Computed values

ScNi4Si2 (scandium nickel silicide) [P42/mnm], (201)-oriented surface, without spin polarization by r2SCAN => work function 4.42 eV
NdCrS3 [Pnma] by r2SCAN => formation energy -1.73 eV/atom